Simulation summary

Compound & Symmetry & System & Theory & Remark & Result \\
\hline
ZrTi$_2$N$_3$ (zirconium titanium nitride) & No. 164 & neutral zirconium-site vacancy, 24-atom cell, from the pure elements & LAK & doubtful: it includes the strain energy of another functional's geometry & defect formation energy 1.29 eV \\
Ti2CN & R-3m & (11-20) surface, 6.1 Å film & WC & - & D(E) averaged from about 0.2 eV below to about 0.2 eV above E$_F$ 0.572 states/eV per atom \\
Nb$_8$C$_5$N & No. 65 & - & PBEsol & doubtful: it includes the strain energy of another functional's geometry & mixing energy relative to Nb$_4$N$_3$ and Nb$_4$C$_3$ in the I4/mmm structure 2.998 meV/atom \\
NbWO$_4$ (niobium tungsten oxide) & No. 65 & - & PET-MAD-S 1.6 (machine-learned potential) & - & G$_{VRH}$ 107.0 GPa; modulus of elasticity (Hill average) 281.3 GPa; ν$_H$ 0.315; polycrystalline longitudinal sound velocity 6.909 km s⁻¹; transverse wave speed c$_T$ in a polycrystalline solid 3.590 km s⁻¹; Θ$_D$ (elastic) 532.0 K \\
GaInN$_2$ (gallium indium nitride) & No. 156 & - & SevenNet-0+D3(BJ) (machine-learned potential) & - & G$_{VRH}$ 62.97 GPa; modulus of elasticity (Hill average) 166.1 GPa; stiffness matrix element C11 234.3 GPa; stiffness matrix element C12 113.9 GPa; stiffness matrix element C13 97.28 GPa; stiffness matrix element C33 291.4 GPa \\
Hf$_3$Nb$_5$N$_8$ (hafnium niobium nitride) & No. 38 & - & r²SCAN & - & atomic volume 11.1 Å³ per atom \\
hafnon (hafnium silicate) & - & antimony replacing silicon, 1 in 8 & LDA & - & total spin magnetic moment of the cell 1 μ_B; maximum spin magnetic moment on a single atom 0.264 μ_B \\
In2SeS & P63mc & sheet, 1 layer & HSE06@PBE & - & calculated band gap 2.47 eV \\